Calculated properties

Si2N2O, recoiling O atom, sinoite structure, axes c < b < a, bonded to 2 Si, 200-atom cell at 0 K, kicked along [-0.15 1 0.99], 64° from pointing at a bonded neighbour, on a line that passes 0.7 Å from the O atom 3.3 Å ahead, one trajectory after a recoil of 15.7 eV
functional: r²SCAN molecular dynamics
closest approach between any oxygen atom and any silicon atom in the cell: 1.49 angstrom
minimum Si–Si distance reached in the cell: 2.34 angstrom